Calculated properties

compound  case  functional  remark  E_seg relative to a substitutional site in bulk RuAl (negative if bound) [eV]
Sn substituting for Ru at the Σ5 (310)[001] symmetric tilt grain boundary in RuAl with the CsCl structure  X_Ru substitutional at the GB, distance to GB plane 1.2 Å, one X atom per 0.84 nm²  r2SCAN meta-GGA  not checked against measurements  0.63